Calculations on gaseous MoCpCl(CO) (name: carbonylchloro(cyclopentadienyl)molybdenum) with G0W0@ωB97X-D3(BJ)//ωB97X-D3(BJ) (remark: not checked against measurements) yield an E_B of occupied level 19 (numbered from the HOMO, degenerate levels grouped) of 23.5 eV, an E_B of occupied level 20 (numbered from the HOMO, degenerate levels grouped) of 27.8 eV and an E_B of occupied level 21 (numbered from the HOMO, degenerate levels grouped) of 34.0 eV.